1. SrPdAl₆ (P4/mmm, #123): r²SCAN Pd quadrupolar coupling magnitude 40.6 MHz, highest NQR transition frequency for Pd 12.2 MHz